First-principles data

1. trigonal Ba1 Se3 Y2 (P-3m1, No. 164): optB86b-vdW formation energy -1.95 eV/atom
2. Sr2IrRuFe2Ge4 (C222): MACE-MPA-0 (machine-learned potential) formation energy -0.41 eV/atom
3. tetragonal Ge4 Hf3 Ti1 Zr4 (I-42m, No. 121): r²SCAN+SOC formation energy -0.71 eV/atom
4. triclinic F6 K3 Zn1 (P-1, No. 2): PET-MAD-S 1.6 (machine-learned potential) formation energy -2.65 eV/atom
5. monoclinic antimony selenide (P2_1/m, No. 11): LAK formation energy -0.18 eV/atom; vs experimental value: Sb2Se3 (Pnma): formation enthalpy = -30.5 kcal/mol, or -0.265 eV/atom (298 K, high-temperature calorimetry)
6. monoclinic Al1 Ga2 N3 Zr6 (C2/m, No. 12): LDA (remark: doubtful: it includes the strain energy of another functional's geometry) formation energy -1.37 eV/atom
7. monoclinic Cu2 Ga1 In1 O4 (P2/m, No. 10): vdW-DF-C09 formation energy -1.32 eV/atom
8. trigonal Cd1 Mg7 O8 (P3m1, No. 156): PBEsol formation energy -2.44 eV/atom
9. rhombohedral As1 Cd1 Li1 (R-3m, No. 166): MACE-MPA-0 (machine-learned potential) (remark: doubtful: it includes the strain energy of another functional's geometry) formation energy -0.31 eV/atom
10. hexagonal Ba1 Pd1 Sb1 (P-6m2, No. 187): PET-OMat-S (machine-learned potential) formation energy -0.90 eV/atom
11. trigonal Li2 Se2 Sr1 (P-3m1, No. 164): PET-OMat-S (machine-learned potential) formation energy -1.58 eV/atom
12. NbWRuC (P-6m2): PBEsol formation energy -0.19 eV/atom
13. tetragonal Ga2 Ir2 Y1 (I4/mmm, No. 139): PBEsol formation energy -0.69 eV/atom
14. orthorhombic Ag1 In3 La2 S8 (Imm2, No. 44): PET-OMAD-S (machine-learned potential) formation energy -0.97 eV/atom
15. orthorhombic B2 Hf2 In1 (Cmmm, No. 65): r²SCAN+SOC formation energy -0.67 eV/atom
16. NbV2Mn3Al6 (Imm2): MACE-MPA-0 (machine-learned potential) formation energy -0.20 eV/atom
17. orthorhombic Mo7 Ta1 (Cmmm, No. 65): HSE06 formation energy -0.07 eV/atom
18. hexagonal Lu1 Pd1 Si1 (P6_3/mmc, No. 194): HSE06 (remark: doubtful: it includes the strain energy of another functional's geometry) formation energy -1.03 eV/atom
19. orthorhombic Al3 N8 Sc5 (Pmmm, No. 47): OFR2 formation energy -1.75 eV/atom
20. chalcopyrite silver indium selenide: HSE06 formation energy -0.56 eV/atom; vs experimental value: formation enthalpy = -241.8 kJ/mol
21. cubic Fe1 Hf1 Ru1 Sc1 (F-43m, No. 216): r2SCAN formation energy -0.35 eV/atom
22. trigonal Pt2 Se3 Te3 Zr1 (P3m1, No. 156): rVV10 formation energy -0.50 eV/atom
23. triclinic As2 Ga5 In1 N4 (P1, No. 1): PBEsol formation energy -0.22 eV/atom
24. hexagonal titanium nickel tin (P6_3/mmc, No. 194): PET-OMat-S (machine-learned potential) formation energy -0.40 eV/atom
25. orthorhombic Al4 Rh2 Ru1 (Cmmm, No. 65): PET-OMat-S (machine-learned potential) formation energy -0.78 eV/atom
26. tetragonal Al2 B1 Ga1 N4 (I-42m, No. 121): PBEsol+D3(BJ) formation energy -1.11 eV/atom
27. rhombohedral Ge1 S1 Sc2 (R-3m, No. 166): r2SCAN formation energy -1.55 eV/atom
28. CaRu2Ge2 (I4/mmm): N12 formation energy -0.51 eV/atom
29. rhombohedral As1 Br6 Cs1 Li2 (R-3, No. 148): PBEsol formation energy -1.31 eV/atom
30. rhombohedral Hg1 Mg2 S4 Zn1 (R3m, No. 160): OFR2 formation energy -1.01 eV/atom
31. monoclinic Ga2 Mo1 Ti2 (C2/m, No. 12): MS0 formation energy -0.36 eV/atom
32. monoclinic Al1 Ca2 Ga3 La2 Si4 (Cm, No. 8): r2SCAN formation energy -0.62 eV/atom